Calculated properties

(001) LaZn2In surface [Pmma], 23.0 Å thin film | HSE06 | DOS near E_F (about ±0.2 eV): 0.348 states/eV per atom
(100) Sr2Ga3 surface [Fdd2], 7.8 Å thin film | SG4 | DOS near E_F (about ±0.2 eV): 0.639 states/eV per atom
(11-20) Y4C2Te surface [R-3m], 3.7 Å thin film | PBEsol | DOS near E_F (about ±0.2 eV): 0.543 states/eV per atom
BaAu3Ge, film with its surfaces parallel to the (100) planes, ~12 Å thick, indexed on the ordered crystal's axes | r2SCAN | DOS near E_F (about ±0.2 eV): 0.361 states/eV per atom
TaRh2, (001) film, about 12 Å thick, with Ir for the outermost Rh | mBEEF | DOS near E_F (about ±0.2 eV): 0.472 states/eV per atom
(10-10) Ca3CuIn3Si2 surface [P-62m], 18.7 Å thin film | PBEsol | DOS near E_F (about ±0.2 eV): 0.334 states/eV per atom
CaLa2Te3, film with its surfaces parallel to the (10-10) planes, slab thickness ca. 12 Å, Miller indices {211} in the underlying cubic lattice, Lu substitution at the outermost La positions | r2SCAN | DOS near E_F (about ±0.2 eV): 0.539 states/eV per atom
(110) YWC2 surface [Pnma], 4.3 Å thin film | mTASK | DOS near E_F (about ±0.2 eV): 0.219 states/eV per atom
Zr2Co2Sn [P4/mbm], (100) surface, 3.5 Å film | HSEsol | DOS near E_F (about ±0.2 eV): 0.569 states/eV per atom
CaZn2GaSi, film with its surfaces parallel to the (100) planes, film thickness ~8 Å, plane indexed on the ordered lattice, Ba replacing the outermost Ca atoms | optB88-vdW | DOS near E_F (about ±0.2 eV): 0.342 states/eV per atom
HfTaCN [P3m1], (11-20) surface, 6.2 Å film | r²SCAN+D3(BJ) | DOS near E_F (about ±0.2 eV): 0.496 states/eV per atom
(001) TiPd8 surface [I4/mmm], 7.7 Å thin film | PBEsol | DOS near E_F (about ±0.2 eV): 0.980 states/eV per atom
(11-20) TiNbAlN surface [P-6m2], 4.5 Å thin film | PBEsol | DOS near E_F (about ±0.2 eV): 0.727 states/eV per atom
Sc3PtZn3Si2 [P-62m] | GAM | DOS near E_F (about ±0.2 eV): 0.389 states/eV per atom
(100) ScRu2P2 surface [I4/mmm], 6.0 Å thin film | r²SCAN+SOC | DOS near E_F (about ±0.2 eV): 0.588 states/eV per atom
Si2CGe [Fmm2] | TM | DOS near E_F (about ±0.2 eV): 0.062 states/eV per atom